DFT results

orthorhombic AsF3 in Pna2_1, No. 33, at 4.5 GPa
functional: r2SCAN+D3(BJ)
remark: without LO-TO splitting
highest phonon wavenumber at q = 0 (without LO–TO splitting): 707 cm⁻¹

trigonal HfNb2V3N6 (hafnium niobium vanadium nitride) in P312, No. 149
functional: HSE06
remark: doubtful: it includes the strain energy of another functional's geometry
formation energy: -1.25 eV per atom

orthorhombic MgGa2SnN4 (magnesium gallium tin nitride) in Pmm2, No. 25
functional: PBEsol+D3
electron effective mass: 0.12 mₑ

tetragonal Mg-Sc-Zr compound MgSc2Zr in P4/mmm, No. 123
functional: HSE06
remark: without LO-TO splitting
highest phonon wavenumber at q = 0 (without LO–TO splitting): 246 cm⁻¹